{"formula": "θ-Al2O3", "sg": "C2/m", "case": "Hf on Al's site next to N on O's site, in its lowest form at each charge", "xc": "DD-r2SCAN", "remark": "not checked against measurements", "relaxation volume ΔV_rel of the -1 charge state, Fermi energy at the valence band edge [Å3]": 14.4, "relaxation volume in charge state -1 with the Fermi level at the conduction band minimum [Å3]": 7.1}
{"formula": "4H-SiC", "sg": "P63mc", "case": "Sc on Si's site next to interstitial H, in its lowest form at each charge", "xc": "DD-r2SCAN", "remark": "not checked against measurements", "relaxation volume ΔV_rel of the -2 charge state, Fermi energy at the valence band edge [Å3]": 12.7, "relaxation volume in charge state -2 with the Fermi level at the conduction band minimum [Å3]": 11.7, "rate of change of the formation energy with equibiaxial tensile strain in (001), charge -2, Fermi level at the top of the valence band [meV/%]": -311, "dE_f/dε for uniaxial stress ∥ [100] (ε > 0 in tension, q = -2, E_F = E_VBM, min. over orientations) [meV/%]": -126, "formation energy change per unit tensile strain under [100] uniaxial stress, highest value over orientations, q = -2, E_F at the valence band maximum [meV/%]": -120}